Calculated properties

According to rev-vdW-DF2, Al(CH3CH(CH2)CH3)2(iPr-amd) adsorbed on Al/Cu-terminated θ-CuAl2(101) (iPr-amd: N,N'-diisopropylacetamidinate) (remark: this method missed its lab check on binding energies) has a ΔG_ads (harmonic approximation, 200 °C, 10 Pa) of 0.49 eV, a ΔG_ads (harmonic approximation, 300 °C, 10 Pa) of 0.83 eV and a ΔG_ads (harmonic approximation, 400 °C, 10 Pa) of 1.16 eV.
According to r2SCAN+rVV10//rev-vdW-DF2, AlHI2 adsorbate on Al/Cu-terminated η2-CuAl(001) slab (axes b < c < a) (remark: the same calculation in rev-vdW-DF2 missed its lab check on binding energies) has a ΔG_ads (harmonic approximation, 200 °C, 10 Pa) of -1.08 eV, a ΔG_ads (harmonic approximation, 300 °C, 10 Pa) of -0.81 eV and a ΔG_ads (harmonic approximation, 400 °C, 10 Pa) of -0.54 eV.
According to rev-vdW-DF2, CH3Br adsorbate on D0₂₃-type ZrAl3(110), Al termination (remark: this method missed its lab check on binding energies) has a ΔG_ads (harmonic approximation, 200 °C, 10 Pa) of 0.63 eV, a ΔG_ads (harmonic approximation, 300 °C, 10 Pa) of 0.84 eV and a ΔG_ads (harmonic approximation, 400 °C, 10 Pa) of 1.04 eV.
According to rev-vdW-DF2, Al(CH3CH(CH2)CH3)2(acac) adsorbed on Al-terminated NiAl(100) (acac: acetylacetonate) (remark: this method missed its lab check on binding energies) has a ΔG_ads (harmonic approximation, 200 °C, 10 Pa) of -1.81 eV, a ΔG_ads (harmonic approximation, 300 °C, 10 Pa) of -1.45 eV and a ΔG_ads (harmonic approximation, 400 °C, 10 Pa) of -1.11 eV.
According to optB88-vdW//rev-vdW-DF2, cyclic CH2CH2CH2CH2CH2CH2 adsorbed on the Rh(100) surface (remark: the same calculation in rev-vdW-DF2 missed its lab check on binding energies) has a ΔG_ads (harmonic approximation, 200 °C, 10 Pa) of 0.22 eV, a ΔG_ads (harmonic approximation, 300 °C, 10 Pa) of 0.45 eV and a ΔG_ads (harmonic approximation, 400 °C, 10 Pa) of 0.67 eV.
According to optB88-vdW//rev-vdW-DF2, SiH3N(C(CH3)(NCH(CH3)2))(CH(CH3)2) adsorbed on Ni/Si-terminated NiSi(010) (axes b < a < c) (remark: the same calculation in rev-vdW-DF2 missed its lab check on binding energies; a lower, chelated state may have been missed) has a ΔG_ads (harmonic approximation, 200 °C, 10 Pa) of -0.60 eV, a ΔG_ads (harmonic approximation, 300 °C, 10 Pa) of -0.25 eV and a ΔG_ads (harmonic approximation, 400 °C, 10 Pa) of 0.09 eV.
According to optB88-vdW//rev-vdW-DF2, HF on Al/Ru-terminated RuAl(110) (remark: the same calculation in rev-vdW-DF2 missed its lab check on binding energies) has a ΔG_ads (harmonic approximation, 200 °C, 10 Pa) of 0.65 eV, a ΔG_ads (harmonic approximation, 300 °C, 10 Pa) of 0.84 eV and a ΔG_ads (harmonic approximation, 400 °C, 10 Pa) of 1.03 eV.
At the r2SCAN+rVV10//rev-vdW-DF2 level, SiHCl3 adsorbed on Si-terminated ZrSi2(021) (c < a < b) (remark: the same calculation in rev-vdW-DF2 missed its lab check on binding energies) shows a ΔG_ads (harmonic approximation, 200 °C, 10 Pa) of 0.79 eV, a ΔG_ads (harmonic approximation, 300 °C, 10 Pa) of 1.02 eV and a ΔG_ads (harmonic approximation, 400 °C, 10 Pa) of 1.25 eV.
At the r2SCAN+rVV10//rev-vdW-DF2 level, Pt(CH3)3Cp adsorbed on Pt(111) (remark: the same calculation in rev-vdW-DF2 missed its lab check on binding energies) shows a ΔG_ads (harmonic approximation, 200 °C, 10 Pa) of -0.27 eV, a ΔG_ads (harmonic approximation, 300 °C, 10 Pa) of 0.02 eV and a ΔG_ads (harmonic approximation, 400 °C, 10 Pa) of 0.30 eV.